Calculated properties

ilmenite-type calcium stannate, Ru_Sn, 1 out of 8 / MACE-MPA-0 (machine-learned potential) / ΔE_sub: 2.87 eV
YGaAl6N8 (space group P-42m), Ba substituting for Y, 1 in 4 / PET-OMat-S (machine-learned potential) / ΔE_sub: 5.62 eV
Zn5Ag2Au5 (space group C2/m), Pd_Au (next to 4 Ag, 2 Au and 6 Zn), 1 out of 15 / r2SCAN / ΔE_sub: -0.60 eV
SnAg2La (space group P6_3/mmc), Pb_Sn, 1 out of 8 / r2SCAN / ΔE_sub: 0.31 eV
HfSnSSe3 (space group P2/m), Sb substituting for Sn (next to 2 S and 4 Se), 1 in 4 / r2SCAN-L (remark: doubtful: it includes the strain energy of another functional's geometry) / ΔE_sub: 0.56 eV
YSc2ZrSb2 (space group I4mm), Nb substituting for Zr, 1 in 5 / r2SCAN / ΔE_sub: 1.44 eV
Hf3ZrO (space group P1), P substituting for O (next to 5 Hf and 1 Zr), 1 in 6 / GAM (remark: doubtful: it includes the strain energy of another functional's geometry) / ΔE_sub: 3.89 eV
GaZn3Sr (space group I4mm), Sn_Ga, 1 out of 5 / PET-MAD-S 1.6 (machine-learned potential) / ΔE_sub: 0.01 eV